Benchmark for YMo6S8 (R-3)

Lattice constant c: calculated: LDA 11.22 Å | lab: 11.25 Å (rhombohedral, hexagonal axes)
Lattice constant a: calculated: LDA 8.901 Å | lab: 9.08 Å (rhombohedral, hexagonal axes)
Band gap: calculated: LDA 0.00 eV; PW91 0.00 eV; LAK 0.00 eV; PBEsol 0.00 eV; vdW-DF2 0.00 eV | lab: 0 eV (a metal, no gap)